Computed values

Y2ScZn [P4mm], Zr substituting for Y (next to 1 Sc, 8 Y and 4 Zn), 1 in 16
functional: r2SCAN
average DOS within approximately ±0.4 eV of the Fermi level: 1.170 states/eV per atom

InGaAlAs3 [C2], neutral Ga-on-As antisite (next to 2 Al, 1 Ga and 1 In), 36-atom cell
functional: r2SCAN
mean outward relaxation of the nearest neighbours around the defect: 0.012 Å
max. displacement of host atoms: 0.084 Å

Ca1 Cu2 O4 Sb2 Se2 [No. 12]
functional: r²SCAN+D3(BJ)
average DOS within approximately ±0.4 eV of the Fermi level: 0.343 states/eV per atom

CaSnO3 [R-3], (10-11) surface, 18.2 Å film
functional: HISS+SOC
calculated minimum vertical band gap: 4.712 eV

Cu1 Ni2 Sb1, film, in (110) orientation,, approximately 10 Å thick, with Ag on the outermost Cu sites
functional: PBEsol
average DOS within approximately ±0.2 eV of the Fermi level: 0.623 states/eV per atom

Cl3 Li6 N1 [No. 164], S replacing Cl (site 1 of 2), sublattice concentration 1/12
functional: DD-r²SCANH
calculated energy of the lowest unoccupied state relative to the highest occupied state: 0.000 eV

B1 TaC, S replacing C, sublattice concentration 1/27
functional: r²SCAN+D3(BJ)-ATM
average DOS within approximately ±0.4 eV of the Fermi level: 0.314 states/eV per atom

wurtzite InSb, Te replacing In, dopant: Te, 25%
functional: HSE06
calculated energy of the lowest unoccupied state relative to the highest occupied state: 0.000 eV

L12 PtNi3, Fe replacing Ni, sublattice concentration 1/24
functional: SevenNet-l3i5 (machine-learned potential)
ΔE_sub: -0.2 eV

F6 In1 Sc1 Sn1 [No. 143], freestanding sheet, 2L
functional: vdW-DF-C09
calculated VBM–CBM gap: 2.1 eV

Bi1 Ca2 O6 Sc1 [No. 14], As replacing Bi, sublattice concentration 1/4
functional: r2SCAN
unit-cell edge length a: 5.528 Å
b-axis lattice constant: 5.694 Å
lattice parameter c: 9.658 Å
average nearest-neighbor distance at the 6-coordinate dopant site: 1.878 Å
relative change in volume per atom: -3.024 %

Cu1 S4 Sr1 Ta1 [No. 11]
functional: r2SCAN
shortest nearest-neighbor distance: 2.264 Å

As1 B1 Ba1 Ir2 (100) [No. 107], slab thickness = 7.9 Å
functional: PBEsol
average DOS within approximately ±0.2 eV of the Fermi level: 0.465 states/eV per atom

F1 Nb1 O4 Zr1 [No. 17], La replacing Zr, sublattice concentration 1/4
functional: mTASK
cell spin magnetic moment: 1 μ_B
largest on-site spin moment: 0.141 μ_B

matlockite-type YOCl, neutral missing Y atom, 24-atom cell, μ_i = μ_i(pure element)
functional: PET-OMat-S (machine-learned potential)
E_f: 13.1 eV

Si1 Sn1 [No. 164]
functional: r2SCAN
average volume per atom: 27 Å³/atom

Np1 O1 Se1 [No. 129], neutral missing Se atom, 24 atoms per supercell
functional: r2SCAN
cell spin magnetic moment: 26 μ_B
largest on-site spin moment: 3.435 μ_B

B1 Ru1, film, in (10-10) orientation,, thickness: approx. 12 Å
functional: MS0
vacuum work function: 5.1 eV

Y4BiAs2Se [P2/m], neutral Y-on-Bi antisite, 32-atom cell
functional: r²SCAN+SOC
average DOS within approximately ±0.4 eV of the Fermi level: 0.487 states/eV per atom

Nb1 O1 [No. 221]
functional: HSE12s
average DOS within approximately ±0.4 eV of the Fermi level: 0.249 states/eV per atom

RhNi5In3Sn3 [Pmm2]
functional: PBEsol
average DOS within approximately ±0.4 eV of the Fermi level: 0.499 states/eV per atom

Co4 Mn1 Y1 [No. 216], neutral missing Co atom, 24 atoms per supercell
functional: HSE06
remark: doubtful
cell spin magnetic moment: 41.8 μ_B

Bi2 Rh1 Y1 (100) [No. 129], slab thickness = 11.3 Å
functional: HSE06
remark: doubtful
average DOS within approximately ±0.2 eV of the Fermi level: 0.387 states/eV per atom

Ag2 Au3 In1 [No. 10]
functional: PET-OMAD-S (machine-learned potential)
remark: doubtful
compression modulus: 119 GPa

cubic Laves phase TiCr2
functional: r2SCAN
average DOS within approximately ±0.4 eV of the Fermi level: 0.587 states/eV per atom

Ba2 Fe1 O9 Sn2 Sr1 [No. 156]
functional: PBEsol
enthalpy of formation: -2.2 eV/atom

MnSn [P6/mmm], (10-11) surface, 4.2 Å film
functional: optB86b-vdW
largest on-site spin moment: 3.578 μ_B

Fe6 Ni5 Pt1 [No. 65], neutral missing Fe atom (next to 4 Fe, 7 Ni and 1 Pt), 36-atom cell, μ_i = μ_i(pure element)
functional: PBEsol
E_f: 2.0 eV

Hf1 Sn6 V6 [No. 191]
functional: optPBE-vdW
average DOS within approximately ±0.4 eV of the Fermi level: 0.676 states/eV per atom

orthorhombic SrSnO3 [No. 62], Ba replacing Sr, sublattice concentration 1/8
functional: HSE06
remark: doubtful: the cell isn't fully relaxed
calculated maximum gap around the Fermi energy: 3.486 eV
calculated energy of the lowest unoccupied state relative to the highest occupied state: 3.486 eV
expt.: undoped SrSnO3 (Pnma): band gap 4.16 eV

Ag1 O2 Rb1 [No. 15], P replacing O, sublattice concentration 1/16
functional: HSE06
calculated maximum gap around the Fermi energy: 2.258 eV
calculated energy of the lowest unoccupied state relative to the highest occupied state: 2.258 eV
cell spin magnetic moment: 1 μ_B
largest on-site spin moment: 0.483 μ_B

Ca1 Ge1 Mg1 [No. 129]
functional: PET-OMat-S+D3(BJ) (machine-learned potential)
C44: 36.74 GPa
ν_VRH: 0.199
longitudinal sound speed in the polycrystalline material: 5.321 km s⁻¹
S-wave velocity of the polycrystalline material: 3.263 km s⁻¹
elastic Debye temperature θ_D: 377.7 K